DFT results

Calculations on InBiSbTe [P-1] with DFT-PBEsol yield a mean Bi–neighbor distance (6 nearest neighbors) of 3.176 angstrom.